Crystal  Functional  ΔE_rxn [kJ mol⁻¹]
Al(CH3) + H3C–SiH3 insertion reaction  CCSD(T) (PySCF, basis: cc-pV(T+d)Z)  -105.22
GaH insertion into H3Si-Cl  CCSD(T) (Psi4, basis: cc-pV(T+d)Z)  -106.68